Calculated properties

* Ta<sub>2</sub>CN (P6<sub>3</sub>/mmc): r²SCAN volume 11.1 Å³ per atom
* Ca<sub>3</sub>CdO<sub>4</sub> (calcium cadmium oxide) (Pm-3m): HSE volume 13.6 Å³ per atom